First-principles data

Crystal & System & Theory & Quadrupole coupling constant CQ(²⁷Al) [MHz] & N↑ − N↓ in the atom's Voronoi cell [electrons] \\
\hline
w-AlN & V_{Al}–Zr_{Al} center, charge 0, spin 1, about Cs symmetry, nucleus: Al with 4 N at 1.87 to 1.89 Å, 1.87 Å from the atom with the most spin, mean of 2 alike, the higher in isotropic coupling's size of 2 such & PBEsol on HSE06 geometries & 2.91 & 0.002 \\